formula	space group	case	theory	remark	result	experimental value
C11b AlCr2	-	(110) facet, 10.3 Å film	DFT-LDA	doubtful: it includes the strain energy of another functional's geometry	surface energy 2.67 J/m2	-
NaOH	Pbcm	Li substituting for Na, 1 in 8	revPBE	doubtful: it includes the strain energy of another functional's geometry	substitution energy -0.37 eV	-
orthorhombic ordered W0.5Mo0.5Ge0.5Si1.5	Amm2	(010) facet, 6.8 Å film	RPBE	-	work function 4.03 eV	-
orthorhombic ordered CuGa0.5Al0.5O2	Pnnm	(001) facet, 7.3 Å film	GGA-PBEsol	-	surface energy 1.27 J/m2	-
rhombohedral Fe2O3	R-3c	-	GGA-PBEsol	-	density of states within about 0.2 eV of the Fermi level 0.793 states/eV per atom; spin polarisation near the Fermi level -98.24 %; largest spin moment on one atom 0.864 μB	Fe2O3 (hematite, R-3c): ordered moment 4.9 μB (for Fe, bulk)
rutile (TiO2)	-	Ge-for-Ti substitution, 1 in 8	HSE	-	theoretical widest gap near the Fermi level 3.305 eV; theoretical gap between filled and empty levels 3.305 eV	undoped TiO2 (rutile, P42/mnm): band gap 3.0 eV (bulk)
In2GaSe3	Cm	-	HSE06@PBE	-	theoretical smallest direct gap 0.941 eV	-
Na2S	Pnma	neutral Na vacancy (3-fold site), 24-atom cell	GGA-PBEsol	-	mean outward shift of the defect site's first shell of neighbours 0.164 Å; largest shift of a host atom 0.262 Å	-
FeB-type TiSi	Pnma	(010) surface, 5.4 Å film	GGA-PBEsol	-	mean distance to the nearest neighbour 2.432 Å; distance between the film's outermost nuclei 3.861 Å; shortest distance between two atoms 2.362 Å	-
GaP	-	neutral P vacancy, 32-atom cell, Ga-rich	SevenNet-l3i5 (machine-learned potential)	-	defect formation energy 1.78 eV	-
tetragonal Cr2ZnS4	I4_1/amd	Sb-for-S substitution, 1 in 16	GGA-PBE	-	net spin moment of the cell 22.92 μB; largest spin moment on one atom 2.719 μB	-
rhombohedral YNd	R-3m	(11-20) facet, 3.6 Å film	MACE-MPA-0 (machine-learned potential)	not the ground state	surface energy 1.02 J/m2	-
monoclinic ordered AlP0.5Sb0.5	Cm	-	MACE-MPA-0 (machine-learned potential)	-	shear modulus (Hill average) 33.11 GPa; Young's modulus (Hill average) 85.87 GPa	-
hexagonal Ag3Au	P6_3/mmc	(0001) facet, 7.0 Å film	GGA-PBEsol	-	mean distance to the nearest neighbour 2.862 Å; distance between the film's outermost nuclei 4.702 Å; shortest distance between two atoms 2.852 Å	-
monoclinic AlGa4InN6	Cm	neutral Ga vacancy (site 3 of 4), 36-atom cell, from the pure elements	DFT-LDA	-	defect formation energy 7.95 eV	-
trigonal GeSi5	P3m1	(11-20) facet, 3.9 Å film, hydrogen-capped	optB88-vdW	doubtful: it includes the strain energy of another functional's geometry	surface energy relative to the bulk and H2 molecules 0.183 J/m²	-